{"formula": "Au2 Cr1 Pt9", "sg": "P4/mmm, tetragonal", "xc": "HISS", "net moment [μB per atom]": 0.5}
{"formula": "Co1 Ni5", "sg": "P4/mmm, tetragonal", "xc": "DFT-r2SCAN", "net moment [μB per atom]": 0.9}
{"formula": "Sb1 U1", "sg": "Fm3̄m, cubic", "xc": "HISS", "net moment [μB per atom]": 1.5}
{"formula": "Cr5 Mg1 Se8", "sg": "F4̄3m, cubic", "xc": "DFT-HSE06", "net moment [μB per atom]": 1.1}